hydroxylated (-111)-oriented monoclinic HfO2 surface with 2.3 × 10¹⁴ terminal and 2.3 × 10¹⁴ bridging OH per cm², band of the O-H stretch of hydrogen-bonded OH bonded to Ga and Hf (one mode per cell) at the reacting site after the step O-H* + GaEt3 → O-GaEt2* + C2H6, 1.3 nm² surface cell
functional: r2SCAN+rVV10
remark: such values missed their lab check in r2SCAN+rVV10; the product may have lower forms; rough for a hydrogen-bonded group
anharmonic wavenumber (Morse estimate): 3536 cm-1